Relaxed structures from a DFT study of these cases:
- N on O's site with added H near the interface of amorphous Al2O3 on amorphous InGaZnO4
- N on O's site near the interface of amorphous Al2O3 on amorphous InGaZnO4

They can include metastable forms and reference structures, such as a clean host or a free molecule. Learned potentials proposed many of the starting structures, and made any amorphous part.

A periodic cell (Al52Ga20HIn20NO157Zn20, charge +2), relaxed in r2SCAN:
271
Lattice="11 0 0 0 11 0 0 0 25.6374" pbc="T T T"
O 7.586 9.456 0.212
O 0.302 9.884 0.225
Ga 8.304 3.771 0.263
In 2.592 3.931 0.48
Zn 6.967 0.236 0.643
Zn 3.56 0.521 0.687
O 5.713 7.17 0.672
In 9.424 9.05 1.04
O 5.838 3.22 1.141
Ga 5.697 5.276 1.079
O 8.977 5.329 1.119
In 3.58 7.483 1.085
In 10.974 6.121 1.228
O 1.397 7.693 1.157
O 3.845 5.365 1.312
O 3.08 2.195 1.645
O 9.118 2.727 1.575
Zn 0.034 2.865 1.612
O 3.358 9.77 1.57
O 0.424 0.947 1.697
Zn 1.478 9.615 1.844
O 0.956 4.43 2.219
O 5.837 0.267 2.318
O 8.807 10.614 2.379
Ga 5.784 2.105 2.533
O 9.67 7.561 2.587
O 6.393 5.522 2.869
Ga 10.393 0.261 3.03
Zn 8.473 5.824 3.002
O 4.27 7.645 3.115
Ga 2.857 2.043 3.447
Zn 8.864 2.864 3.481
O 0.438 9.737 3.528
In 4.255 9.822 3.473
O 7.16 2.079 3.772
O 1.014 6.687 3.771
O 4.62 2.683 3.868
Zn 4.965 4.678 3.985
Ga 1.315 4.824 4.013
Ga 10.766 8.021 4.037
In 7.355 10.858 4.001
O 2.958 0.353 4.088
O 9.425 4.535 4.19
In 6.072 7.278 4.246
Zn 2.845 7.085 4.294
O 10.113 1.461 4.377
O 6.02 9.341 4.418
O 1.636 2.933 4.476
O 3.184 5.154 4.594
O 7.959 6.785 4.988
O 2.883 8.835 5.127
Zn 1.666 10.356 5.076
O 8.741 9.908 5.324
Ga 5.822 2.391 5.47
O 6.247 4.217 5.512
Zn 0.034 2.985 5.785
O 6.83 0.898 5.923
O 0.845 4.842 5.906
O 10.709 8.122 5.893
In 8.376 4.804 5.972
O 5.1 6.808 6.083
In 9.506 0.591 6.228
H 3.854 1.346 6.403
In 2.741 3.861 6.376
N 4.209 2.288 6.588
O 9.296 2.751 6.645
In 8.643 8.127 6.551
O 0.609 10.754 6.667
Zn 0.291 6.412 6.787
In 3.885 8.252 6.877
Zn 5.709 5.363 7.239
O 4.428 10.285 7.176
O 1.206 2.652 7.45
O 9.409 6.199 7.385
O 1.751 7.554 7.58
Ga 0.666 9.093 7.59
In 6.481 10.737 7.598
O 7.362 4.439 7.841
O 7.126 8.739 7.829
Zn 1.612 0.835 8.043
O 4.009 4.548 7.977
O 8.584 0.411 8.085
In 8.095 2.524 8.445
Ga 4.451 2.496 8.505
O 10.108 8.967 8.616
O 6.157 1.744 8.672
Zn 8.46 5.511 9.028
O 4.12 8.319 9.013
O 1.911 9.819 9.012
Ga 3.929 10.24 8.98
O 3.308 1.059 9.151
In 0.319 3.129 9.327
O 5.861 6.123 9.27
O 9.379 3.743 9.634
Zn 2.242 7.728 9.56
O 0.295 1.024 9.678
Ga 4.341 5.196 9.731
In 6.249 8.141 9.651
O 5.718 10.302 9.761
In 9.579 10.865 9.853
O 1.928 4.066 10.089
Ga 9.999 7.86 10.144
O 4.56 3.391 10.252
O 8.339 7.009 10.262
O 0.563 6.965 10.395
Zn 6.27 1.07 10.545
O 8.206 1.347 10.547
Zn 1.923 0.032 10.632
O 3.262 6.395 10.712
Ga 3.041 3.022 11.257
O 9.838 9.361 11.279
In 1.344 5.442 11.649
O 3.027 9.731 11.717
O 2.21 1.52 11.794
In 9.114 2.73 11.784
O 5.695 8.54 11.931
O 10.946 3.71 12.041
Zn 7.59 6.237 12.018
Ga 4.36 7.216 12.003
O 5.257 1.219 12.16
O 5.628 5.923 12.294
Zn 4.823 10.343 12.301
O 8.2 4.497 12.439
O 2.953 4.286 12.587
O 10.191 1.151 12.847
Ga 1.004 1.342 13.149
O 8.238 7.813 13.148
Ga 9.776 8.942 13.075
Ga 2.23 9.165 13.305
O 3.247 7.475 13.396
O 0.525 8.268 13.411
Zn 4.507 4.805 13.46
O 0.579 5.598 13.623
Ga 5.989 1.928 13.659
O 7.843 2.145 13.741
Ga 6.617 8.475 13.712
Al 10.958 3.994 13.816
O 5.945 3.734 14.034
O 6.195 10.234 14.02
O 1.468 10.789 13.977
Al 7.777 4.045 14.097
O 1.044 2.721 14.331
Al 0.636 6.977 14.638
O 9.482 9.915 14.577
In 9.333 1.021 14.822
O 9.489 3.861 14.823
O 7.467 5.585 15.035
O 3.108 9.259 15.066
O 5.738 7.656 15.21
O 4.163 5.732 15.288
Al 3.667 7.547 15.277
O 5.329 1.451 15.358
O 10.204 7.219 15.603
O 2.005 6.778 15.674
Al 1.961 10.452 15.693
Al 6.179 10.925 15.654
O 3.097 3.436 15.839
Al 5.843 5.75 15.849
Al 9.84 8.968 16.045
Al 1.415 2.57 16.108
Al 2.511 5.086 16.098
Al 8.636 6.492 16.065
O 7.827 0.283 16.214
O 2.26 1.041 16.293
O 10.559 1.894 16.385
Al 4.621 2.772 16.4
O 0.716 4.295 16.419
O 8.207 8.254 16.366
O 0.462 9.671 16.383
Al 9.865 3.587 16.666
O 5.756 4.132 16.761
O 5.535 9.772 16.799
Al 6.537 8.261 16.939
O 8.083 2.786 17.182
O 8.928 5.135 17.195
O 3.967 7.695 17.266
O 6.665 6.434 17.36
Al 7.296 4.288 17.612
O 2.723 10.177 17.661
Al 7.914 1.14 17.764
Al 4.194 9.334 17.848
O 4.319 1.943 17.913
O 2.615 5.255 17.865
Al 2.652 1.07 18.142
O 1.542 2.548 18.107
Al 0.977 9.588 18.096
Al 2.776 6.912 18.342
O 10.281 3.48 18.52
Al 1.149 4.33 18.467
O 6.504 0.54 18.646
O 1.383 7.948 18.556
O 10.189 9.085 18.574
O 9.344 0.807 18.744
Al 10.906 1.797 18.736
O 6.776 8.524 18.72
O 0.874 0.195 18.867
O 0.105 5.746 18.864
Al 7.209 6.801 19.142
Al 9.449 5.02 19.222
O 7.471 4.732 19.317
Al 10.697 7.436 19.251
O 8.951 6.822 19.352
Al 5.135 1.521 19.46
O 4.564 9.353 19.629
Al 9.488 10.301 19.664
Al 6.399 9.982 19.796
O 3.36 0.891 19.872
O 3.48 6.774 19.953
O 1.848 4.271 20.282
O 5.963 6.395 20.345
O 5.999 2.805 20.447
O 0.439 1.896 20.508
O 8.005 10.195 20.529
Al 0.984 0.176 20.749
Al 6.158 4.623 20.772
Al 4.861 7.773 20.756
O 5.58 0.357 20.877
O 2.097 9.75 20.852
Al 3.782 10.491 20.942
O 9.775 4.691 20.95
Al 2.956 5.463 20.997
O 0.141 7.442 20.985
O 10.461 10.327 21.095
Al 1.326 3.03 21.443
O 6.212 8.784 21.466
O 4.374 4.572 21.607
Al 6.603 1.655 21.813
Al 0.069 5.74 21.827
Al 1.708 8.181 21.785
O 3.63 8.231 22.029
O 1.838 6.284 22.115
Al 7.604 9.614 22.149
O 8.271 2.328 22.243
O 7.189 4.849 22.289
Al 8.857 4.167 22.385
O 2.703 2.445 22.467
O 1.018 0.418 22.562
O 0.493 4.006 22.636
O 3.886 10.931 22.754
Al 4.148 3.368 22.895
Al 10.616 10.211 22.887
O 6.997 0.098 23.023
O 9.069 9.06 23
O 5.622 2.406 23.116
O 9.796 5.936 23.084
Al 2.488 0.854 23.306
O 0.767 8.809 23.274
O 5.029 6.412 23.618
Al 6.591 5.749 23.701
Al 4.153 7.886 23.654
Al 5.356 10.807 23.748
Al 9.286 7.448 23.775
Al 8.707 1.693 23.861
O 10.003 0.509 24.186
O 9.329 3.537 24.183
O 7.586 7.15 24.196
Al 0.117 3.934 24.326
O 5.361 9.104 24.263
O 4.061 3.469 24.663
O 2.825 7.998 24.772
O 2.177 0.528 24.967
Al 5.713 2.629 25.002
Al 1.051 8.355 25.021
O 6.719 4.608 25.09
O 5.206 0.802 25.225
O 7.519 1.951 25.176
O 0.99 5.139 25.247
O 10.273 7.627 25.246
Al 6.563 8.202 25.208
O 0.602 2.561 25.315
Al 0.463 0.721 25.475

A periodic cell (Al52Ga20HIn20NO157Zn20, charge +2), relaxed in r2SCAN:
271
Lattice="11 0 0 0 11 0 0 0 25.6374" pbc="T T T"
O 7.588 9.475 0.222
O 0.302 9.908 0.246
Ga 8.319 3.759 0.293
In 2.605 3.929 0.487
Zn 6.979 0.259 0.641
Zn 3.572 0.493 0.676
O 5.721 7.18 0.675
In 9.427 9.07 1.038
Ga 5.721 5.294 1.075
O 8.99 5.312 1.135
In 3.585 7.482 1.081
O 1.399 7.703 1.135
O 5.88 3.223 1.154
In 10.962 6.137 1.17
O 3.866 5.357 1.331
O 9.127 2.638 1.545
Zn 0.019 2.885 1.606
O 3.365 9.762 1.575
O 0.472 0.974 1.73
O 3.22 2.189 1.682
Zn 1.486 9.614 1.853
O 0.969 4.447 2.166
O 5.832 0.246 2.329
O 8.828 10.606 2.425
Ga 5.668 2.071 2.493
O 9.642 7.556 2.558
O 6.404 5.524 2.876
Ga 10.408 0.298 3.05
Zn 8.473 5.826 2.997
O 4.286 7.648 3.11
Zn 8.878 2.886 3.418
Ga 2.833 2.009 3.463
O 0.42 9.736 3.515
In 4.277 9.82 3.474
O 7.175 2.071 3.698
O 1.038 6.73 3.697
O 4.623 2.661 3.949
Zn 4.941 4.693 3.935
Ga 1.334 4.883 3.938
Ga 10.738 8.003 3.993
In 7.373 10.837 4.027
O 2.913 0.315 4.078
O 9.394 4.511 4.258
Zn 2.855 7.112 4.294
In 6.046 7.263 4.298
O 10.113 1.476 4.422
O 1.62 2.986 4.411
O 6.036 9.324 4.431
O 3.183 5.171 4.544
O 7.951 6.84 5.016
Zn 1.634 10.238 5.055
Ga 6.119 2.471 5.239
O 2.941 8.83 5.153
O 6.227 4.249 5.497
O 8.717 10.05 5.46
Zn 10.863 3.144 5.618
O 6.473 0.831 5.844
O 0.81 4.937 5.829
O 10.657 8.152 5.811
In 8.319 4.916 6.016
H 4.222 1.303 6.134
O 5.06 6.799 6.135
In 2.665 3.881 6.267
In 9.658 0.633 6.372
In 8.648 8.213 6.591
N 3.729 1.999 6.691
O 9.224 2.75 6.686
Zn 0.278 6.519 6.741
O 0.748 10.771 6.737
In 3.87 8.257 6.941
O 1.065 2.669 7.253
O 4.248 10.311 7.339
Zn 2.153 1.031 7.402
Zn 5.589 5.381 7.394
O 9.408 6.268 7.407
O 1.719 7.65 7.61
In 6.362 10.791 7.638
O 3.97 4.357 7.826
O 7.051 8.795 7.832
Ga 0.733 9.235 7.835
O 7.328 4.496 7.856
O 8.438 0.45 8.092
Ga 4.361 2.602 8.481
In 8.011 2.582 8.489
O 6.04 1.809 8.612
O 10.058 9.024 8.615
Zn 8.485 5.541 9.04
In 0.213 3.122 9.079
O 4.124 8.302 9.074
O 3.196 1.104 9.185
Ga 3.837 10.214 9.196
O 5.805 6.122 9.28
O 1.882 9.732 9.293
O 10.954 1.114 9.597
Zn 2.219 7.592 9.578
O 9.351 3.802 9.652
In 6.265 8.152 9.678
O 5.652 10.361 9.838
In 9.338 10.905 9.929
O 1.76 3.94 10.084
Ga 9.962 7.891 10.141
O 8.277 7.069 10.243
Zn 1.581 0.362 10.27
O 4.514 3.396 10.294
Ga 4.68 5.251 10.417
O 0.467 6.903 10.365
Zn 6.105 1.218 10.542
O 8.046 1.478 10.56
O 3.177 6.408 10.791
Ga 2.927 2.957 11.213
O 9.764 9.377 11.287
In 1.251 5.365 11.641
O 2.152 1.394 11.735
In 9.12 2.782 11.792
O 3.351 9.373 11.819
O 5.43 5.913 12.046
Zn 7.543 6.3 12.006
Ga 4.207 7.527 11.983
O 5.874 8.473 11.965
O 5.183 1.245 12.212
O 10.883 3.739 12.236
O 8.107 4.542 12.401
Zn 4.982 10.337 12.37
O 2.908 4.227 12.528
O 10.122 1.078 12.79
Ga 0.937 1.251 13.096
Ga 9.799 8.956 13.093
O 8.296 7.774 13.207
Ga 2.283 9.124 13.335
O 0.545 8.274 13.399
Zn 4.366 4.914 13.492
O 3.253 7.352 13.513
Ga 5.925 2.029 13.667
O 7.789 2.185 13.722
O 0.644 5.611 13.655
Ga 6.688 8.462 13.776
O 1.523 10.744 13.941
O 5.884 3.835 14.007
O 6.238 10.219 14.046
Al 0.048 4.016 14.056
Al 7.744 4.074 14.073
O 1.029 2.571 14.309
O 9.492 9.94 14.591
Al 0.663 6.999 14.651
In 9.299 1.065 14.803
O 9.431 3.819 14.833
O 7.467 5.602 15.035
O 3.144 9.251 15.093
O 5.747 7.634 15.228
Al 3.664 7.531 15.335
O 5.321 1.472 15.361
O 4.144 5.72 15.354
O 10.214 7.24 15.6
Al 1.979 10.444 15.683
Al 6.175 10.947 15.662
O 3.082 3.432 15.829
O 1.988 6.803 15.752
Al 5.842 5.73 15.855
Al 1.418 2.543 16.074
O 0.664 4.287 16.091
Al 2.452 5.073 16.09
Al 8.65 6.504 16.052
Al 9.847 8.983 16.056
O 7.82 0.322 16.213
O 2.264 1.025 16.301
O 10.547 1.889 16.438
Al 4.606 2.784 16.408
O 8.205 8.262 16.361
O 0.482 9.668 16.375
Al 9.834 3.588 16.663
O 5.763 4.122 16.771
O 5.54 9.771 16.798
Al 6.536 8.252 16.944
O 8.09 2.812 17.226
O 8.938 5.157 17.195
O 3.974 7.681 17.294
O 6.667 6.42 17.374
Al 7.296 4.321 17.626
O 2.736 10.175 17.674
Al 7.907 1.158 17.773
O 4.31 1.954 17.922
O 2.526 5.23 17.86
Al 4.202 9.328 17.854
Al 2.648 1.077 18.14
O 1.545 2.594 18.059
Al 0.991 9.595 18.089
Al 2.749 6.894 18.335
O 10.326 3.523 18.497
O 6.497 0.548 18.647
Al 1.169 4.311 18.64
O 1.383 7.959 18.572
O 10.195 9.105 18.567
O 9.338 0.822 18.748
Al 10.898 1.801 18.657
O 6.769 8.525 18.722
O 0.886 0.219 18.834
O 0.128 5.755 18.916
Al 9.458 5.046 19.224
Al 7.215 6.807 19.152
O 7.486 4.751 19.332
O 8.959 6.844 19.347
Al 10.703 7.455 19.268
Al 5.133 1.534 19.466
O 4.564 9.36 19.635
Al 9.487 10.316 19.661
Al 6.396 9.989 19.798
O 3.348 0.909 19.88
O 3.478 6.754 19.943
O 1.892 4.251 20.341
O 5.965 6.402 20.353
O 0.455 1.926 20.456
O 6.006 2.816 20.452
O 8.005 10.201 20.524
Al 0.992 0.208 20.722
Al 4.859 7.778 20.746
Al 6.169 4.634 20.787
O 5.577 0.369 20.878
O 2.093 9.771 20.853
Al 3.78 10.502 20.942
O 9.781 4.705 20.951
Al 2.972 5.48 21.042
O 0.131 7.476 21.005
O 10.468 10.363 21.084
Al 1.323 3.004 21.479
O 6.212 8.792 21.465
O 4.392 4.585 21.633
Al 6.613 1.664 21.816
Al 0.066 5.763 21.828
Al 1.701 8.199 21.785
O 3.628 8.23 22.021
O 1.831 6.295 22.131
Al 7.606 9.622 22.145
O 8.283 2.341 22.25
O 7.201 4.859 22.301
Al 8.874 4.183 22.393
O 1.018 0.477 22.54
O 2.715 2.458 22.497
O 0.475 3.998 22.637
O 3.887 10.933 22.758
Al 4.162 3.378 22.911
Al 10.626 10.245 22.876
O 7 0.105 23.014
O 9.079 9.08 22.992
O 5.63 2.41 23.122
O 9.796 5.945 23.09
Al 2.493 0.858 23.308
O 0.785 8.86 23.277
O 5.038 6.426 23.628
Al 4.162 7.899 23.647
Al 6.6 5.762 23.71
Al 5.364 10.82 23.744
Al 9.289 7.466 23.766
Al 8.726 1.716 23.867
O 10.023 0.53 24.194
O 9.345 3.539 24.202
O 7.593 7.169 24.199
Al 0.131 3.936 24.33
O 5.369 9.117 24.262
O 4.08 3.477 24.68
O 2.837 8.021 24.769
O 2.181 0.525 24.97
Al 5.734 2.641 25.003
Al 1.062 8.386 25.016
O 6.73 4.614 25.097
O 5.215 0.81 25.229
O 7.52 1.952 25.166
O 1.015 5.152 25.222
O 10.282 7.656 25.23
Al 6.568 8.218 25.212
O 0.646 2.575 25.33
Al 0.475 0.735 25.496

A periodic cell (Al52Ga20HIn20NO157Zn20, charge +2), relaxed in r2SCAN:
271
Lattice="11 0 0 0 11 0 0 0 25.6374" pbc="T T T"
Ga 8.256 3.697 0.327
O 7.566 9.486 0.252
O 0.261 9.916 0.255
In 2.551 3.935 0.476
Zn 6.888 0.251 0.635
Zn 3.526 0.532 0.645
O 5.722 7.176 0.67
In 3.582 7.488 1.029
O 8.987 5.236 1.141
Ga 5.689 5.29 1.082
In 10.931 6.137 1.101
O 1.389 7.707 1.11
In 9.402 9.083 1.061
O 5.894 3.18 1.226
O 3.834 5.364 1.306
O 3.103 2.193 1.628
O 8.998 2.57 1.644
Zn 10.897 2.883 1.619
O 3.363 9.8 1.556
O 0.386 0.976 1.753
Zn 1.49 9.624 1.813
O 0.9 4.438 2.121
O 5.869 0.257 2.371
O 9.656 7.503 2.507
Ga 5.797 2.074 2.634
O 8.838 10.471 2.637
O 6.418 5.501 2.868
Zn 8.494 5.757 2.986
O 4.338 7.668 3.033
Ga 10.407 0.278 3.119
Ga 2.838 1.985 3.404
In 4.327 9.837 3.421
Zn 8.765 2.773 3.518
O 0.464 9.716 3.495
O 1.071 6.706 3.657
O 4.586 2.657 3.94
Ga 1.331 4.866 3.862
Ga 10.772 7.973 3.905
O 7.113 1.973 4.019
Zn 5.013 4.652 3.997
O 2.97 0.328 4.129
Zn 2.902 7.08 4.154
In 6.089 7.243 4.233
In 7.367 10.834 4.197
O 1.602 2.966 4.335
O 9.417 4.387 4.297
O 6.059 9.283 4.423
O 3.194 5.146 4.487
O 10.092 1.386 4.557
O 8.004 6.819 4.964
Zn 1.68 10.179 5.018
O 2.979 8.77 5.069
Zn 10.849 3.105 5.486
O 6.315 4.199 5.49
Ga 5.753 2.41 5.552
O 10.647 8.161 5.705
O 0.785 4.912 5.78
O 8.505 10.233 5.907
O 6.017 0.619 5.989
In 8.33 4.918 5.993
In 2.604 3.886 6.146
O 5.085 6.737 6.056
In 9.911 0.602 6.637
In 8.733 8.159 6.606
H 4.577 10.9 6.563
Zn 0.316 6.54 6.664
O 0.858 10.693 6.728
N 4.249 2.651 6.804
In 3.83 8.148 6.843
O 9.616 2.701 7.012
O 3.854 10.462 7.105
O 1.344 2.526 7.161
Zn 2.401 0.941 7.349
Zn 5.736 5.371 7.313
O 9.479 6.215 7.348
O 4.189 4.131 7.569
O 1.768 7.606 7.564
In 6.892 10.722 7.659
O 7.066 8.643 7.762
O 7.446 4.466 7.872
Ga 0.805 9.208 7.867
O 8.7 0.478 8.405
O 10.12 8.867 8.484
In 8.13 2.614 8.626
O 6.219 1.756 8.71
Ga 4.537 2.468 8.703
In 0.272 3.088 8.865
O 4.219 8.349 8.883
Zn 8.632 5.545 9.024
Ga 3.978 10.189 9.095
O 3.381 1.026 9.174
O 5.749 6.08 9.199
O 1.988 9.702 9.28
O 0.166 1.088 9.49
Zn 2.231 7.617 9.578
In 6.3 8.079 9.623
O 5.811 10.301 9.636
O 9.508 3.864 9.706
O 1.716 4.004 9.998
Ga 9.96 7.939 10.098
O 8.286 7.069 10.211
Zn 1.761 0.341 10.271
O 4.462 3.457 10.298
O 0.467 6.954 10.383
In 9.576 0.221 10.457
Ga 4.699 5.301 10.456
Zn 6.253 1.031 10.594
O 8.077 1.669 10.69
O 3.223 6.485 10.761
Ga 2.829 3.071 11.197
O 9.774 9.358 11.307
In 1.196 5.409 11.645
O 2.23 1.44 11.723
In 9.195 3.015 11.807
O 3.353 9.414 11.819
Zn 7.54 6.374 12.011
Ga 4.229 7.556 11.997
O 5.881 8.522 11.964
O 5.456 5.957 12.052
O 5.275 1.199 12.205
O 0.025 3.694 12.298
O 10.157 1.014 12.508
O 2.876 4.317 12.509
O 8.138 4.652 12.453
Zn 4.916 10.347 12.52
Ga 0.94 1.274 13.014
Ga 9.806 8.957 13.132
O 8.293 7.814 13.228
Ga 2.266 9.123 13.328
O 0.537 8.29 13.434
Zn 4.37 4.904 13.493
O 3.248 7.381 13.505
Ga 5.986 2.025 13.661
O 7.855 2.205 13.728
O 0.566 5.658 13.662
Ga 6.681 8.478 13.8
O 1.522 10.769 13.889
O 5.901 3.825 13.977
Al 0.074 4.036 14.118
Al 7.743 4.12 14.09
O 6.232 10.232 14.083
O 0.876 2.461 14.354
O 9.509 9.996 14.607
Al 0.626 7.019 14.693
In 9.316 1.099 14.821
O 9.422 3.84 14.854
O 7.445 5.638 15.046
O 3.133 9.277 15.081
O 5.715 7.654 15.231
O 4.131 5.731 15.341
Al 3.648 7.55 15.332
O 5.331 1.49 15.351
Al 1.962 10.474 15.642
O 1.981 6.813 15.75
O 10.19 7.287 15.653
Al 6.171 10.968 15.697
O 3.067 3.432 15.785
Al 5.822 5.758 15.863
O 0.672 4.292 16.024
Al 1.401 2.543 16.084
Al 2.453 5.08 16.079
Al 8.618 6.542 16.081
Al 9.823 9.033 16.125
O 7.819 0.34 16.228
O 2.26 1.036 16.293
O 8.159 8.309 16.338
Al 4.593 2.796 16.393
O 0.487 9.702 16.351
O 10.512 1.899 16.485
Al 9.786 3.597 16.681
O 5.739 4.145 16.763
O 5.513 9.788 16.809
Al 6.506 8.272 16.955
O 8.056 2.831 17.238
O 8.908 5.17 17.196
O 3.954 7.691 17.294
O 6.652 6.443 17.374
Al 7.263 4.341 17.638
O 2.728 10.197 17.68
Al 7.884 1.178 17.789
O 2.511 5.23 17.848
O 4.293 1.975 17.912
Al 4.178 9.336 17.863
O 1.53 2.614 18.043
Al 2.635 1.089 18.137
Al 0.991 9.618 18.065
Al 2.72 6.898 18.335
O 10.31 3.541 18.492
O 10.158 9.124 18.485
O 6.467 0.563 18.646
Al 10.873 1.813 18.644
O 1.365 7.984 18.557
Al 1.151 4.33 18.657
O 6.738 8.538 18.728
O 0.863 0.233 18.817
O 9.311 0.837 18.757
O 0.113 5.775 18.875
Al 9.448 5.08 19.209
Al 7.197 6.821 19.164
O 7.456 4.777 19.337
O 8.937 6.872 19.315
Al 10.69 7.466 19.257
Al 5.106 1.552 19.467
O 4.538 9.373 19.639
Al 9.46 10.312 19.637
Al 6.366 10.003 19.803
O 3.333 0.924 19.874
O 3.446 6.756 19.944
O 0.436 1.937 20.436
O 1.867 4.261 20.351
O 5.941 6.419 20.361
O 5.978 2.835 20.451
O 7.982 10.201 20.511
Al 0.958 0.217 20.707
Al 4.829 7.79 20.742
Al 6.143 4.653 20.8
O 2.064 9.786 20.847
O 5.554 0.386 20.882
O 9.756 4.742 20.933
Al 3.746 10.511 20.941
O 0.099 7.504 20.988
Al 2.94 5.495 21.067
O 10.439 10.363 21.059
Al 1.282 3.012 21.479
O 6.18 8.812 21.468
O 4.368 4.596 21.65
Al 6.588 1.688 21.812
Al 0.041 5.807 21.804
Al 1.656 8.192 21.766
O 3.599 8.245 22.009
Al 7.582 9.635 22.136
O 8.26 2.356 22.238
O 1.804 6.294 22.158
O 7.181 4.867 22.314
Al 8.871 4.206 22.387
O 0.974 0.493 22.522
O 2.676 2.475 22.509
O 0.39 3.968 22.63
O 3.851 10.946 22.758
Al 4.133 3.382 22.922
Al 10.593 10.25 22.855
O 6.988 0.123 23.013
O 9.047 9.086 22.987
O 5.601 2.409 23.131
O 9.779 5.947 23.092
Al 2.446 0.865 23.299
O 0.754 8.876 23.27
O 5.021 6.447 23.639
Al 4.147 7.921 23.628
Al 6.572 5.756 23.729
Al 5.341 10.837 23.726
Al 9.267 7.471 23.754
Al 8.682 1.715 23.852
O 9.982 0.53 24.187
O 9.285 3.54 24.221
O 7.58 7.159 24.215
Al 0.07 3.932 24.325
O 5.363 9.134 24.257
O 4.053 3.468 24.698
O 2.823 8.065 24.751
O 2.116 0.541 24.959
Al 5.702 2.647 25.029
Al 1.038 8.404 24.997
O 6.664 4.588 25.118
O 5.182 0.81 25.227
O 7.486 1.944 25.171
O 0.993 5.147 25.181
O 10.255 7.669 25.224
Al 6.556 8.223 25.209
O 0.548 2.58 25.359
Al 0.414 0.745 25.499
